Crystal	Case	Theory	Remark	Absolute IR intensity A per cell (E ∥ surface, both directions summed) [km/mol]
α-cristobalite SiO2(101) with 4.9 single silanols per nm²	band of the O-H stretch of OH bonded to Hf (the highest in wavenumber of 3 such; one mode per cell) at the reacting site before the step Hf-O-H* + HfCl4 → Hf-O-HfCl3* + HCl (earlier: HfCl4 binds at O-H and loses Cl as HCl, then H2O replaces the grafted group's Cl with OH, releasing HCl (three times)), 1.6 nm² cell	PBEsol	not checked against measurements; rough, from few k-points	78